Calculated properties

Calculations on BaGe4 [I4/mmm, tetragonal] with r2SCAN, for the best-conducting or the mean polarisation yield an E_pl of the lowest plasmon mode (best-conducting or average polarization) of 12.40 eV.

With DFT (r2SCAN), we obtain for Ac2FePdO6 [C2/m, monoclinic] a density of 9.08 g cm⁻³, a ΔE vs. competing phases of 24 meV per atom and an atomization energy per atom of 5.74 eV per atom.

With r2SCAN+rVV10, we obtain for LiCu2NbS4 [P-42m, tetragonal] a min. optical phonon freq. (Γ point) of 83 cm-1 and a highest optical phonon frequency for q → 0 including the nonanalytic term of 478 cm-1.

Calculations on CeTh2O4S2 [I4/mmm, tetragonal] with DFT (r2SCAN) yield a net magnetic moment μ of 0.00 μ_B/atom.